formula	case	method	remark	ΔE_removal at the most favorable site found, with any ligands drawn from the surface [eV]
reconstructed hydroxylated tetragonal SrTiO3(001), SrO-terminated, with OH bridging two Sr and lattice OH, after adsorbing 0.8 HCl per nm²	removal of one surface atom as H2O(g), A = 1.21 nm² per surface cell	HSE06//r²SCAN+rVV10	not checked against measurements; a rebuilt layer, which a real surface needn't reach; an upper bound	0.73
H-capped Si0.5Ge0.5(100)-(2×1) (one H per dimer atom) after uptake of 2.4 HCl per nm²	removal of one surface atom as GeH2(g), A = 1.23 nm² per surface cell	RPBE//r²SCAN+rVV10	not checked against measurements; a rebuilt layer, which a real surface needn't reach; an upper bound; one random arrangement of the alloy	2.05
initially unpassivated 4H-SiC(11-20) with 22.4 nm⁻² adsorbed O	removal of one surface atom as CO2(g), A = 1.07 nm² per surface cell	rev-vdW-DF2//r²SCAN+rVV10	not checked against measurements; a lower structure may exist; a rebuilt layer, which a real surface needn't reach; an upper bound	1.41
F/GaAs(110) with 3.0 F atoms nm⁻² adsorbed on the originally clean surface	removal of one surface atom as GaF(g), A = 1.35 nm² per surface cell	HSE06//r²SCAN+rVV10	not checked against measurements; a rebuilt layer, which a real surface needn't reach; an upper bound	2.27
F/InP(110) with 2.7 F atoms nm⁻² adsorbed on the originally clean surface	removal of one surface atom as InF(g), A = 1.47 nm² per surface cell	r²SCAN+rVV10	not checked against measurements; a rebuilt layer, which a real surface needn't reach; an upper bound	2.85
Br-adsorbed Si(111) (θ = 7.8 Br/nm², clean starting surface: 2×2 with adatoms and rest atoms)	removal of one surface atom as SiBr4(g), A = 1.53 nm² per surface cell	rev-vdW-DF2//r²SCAN+rVV10	not checked against measurements; a rebuilt layer, which a real surface needn't reach; an upper bound	4.24